DFT results

## cathodic reaction of [As(C6H4O2)(OH)4]⁻ with 2 H⁺ and 2 e⁻ to give [AsO(C6H4O2)]⁻ and 3 H2O in aqueous media, ligand, in any protonation state: catecholate
PBE0-D3(BJ)/SMD//B3LYP-D4 with no outer waters results
remark: the same calculation in ωB97M-V/SMD missed its lab check; the method's mean absolute error on like measurements is 0.38 V
standard electrode potential vs SHE: 0.48 V

## cathodic reaction of [PtCl(OH)4(H2O)]⁻ with 2 H⁺ and 2 e⁻ to give [PtCl(OH)2(H2O)]⁻ and 2 H2O in aqueous media
ωB97M-V/SMD//B3LYP-D4 with 12 explicit outer waters results
remark: the method's mean absolute error on like measurements is 0.19 V
standard electrode potential vs SHE: 0.98 V

## one-electron reductive loss of H2O from aqueous [CrF3(H2O)3] giving [CrF3(H2O)2]⁻
ωB97M-V/SMD//B3LYP-D4 with no outer waters and a literature proton hydration energy results
remark: this method missed its lab check; the method's mean absolute error on like measurements is 0.49 V; a structure keeps a stray imaginary mode
standard electrode potential vs SHE: -0.71 V

## aqueous [Cu(C3H5O3)(H2O)4]⁺ + e⁻ → [Cu(C3H5O3)(H2O)2] + 2 H2O, ligand, in any protonation state: L-lactate
PBE0-D3(BJ)/SMD//B3LYP-D4 with no outer waters and a literature proton hydration energy results
remark: the same calculation in ωB97M-V/SMD missed its lab check; the method's mean absolute error on like measurements is 0.38 V
standard electrode potential vs SHE: 0.39 V

## one-electron reductive loss of H2O from aqueous [CeF4(H2O)4] giving [CeF4(H2O)3]⁻
ωB97M-V/C-PCM//B3LYP-D4 with no outer waters and a literature proton hydration energy results
remark: the same calculation in ωB97M-V/SMD missed its lab check
standard electrode potential vs SHE: 0.46 V

## reduction of aqueous [GeF(OH)3(H2O)] by 2 electrons and 2 H⁺ to give [GeF(OH)(H2O)] and 2 H2O
PBE0-D3(BJ)/SMD//B3LYP-D4 with 12 explicit outer waters results
remark: the method's mean absolute error on like measurements is 0.19 V
standard electrode potential vs SHE: -0.17 V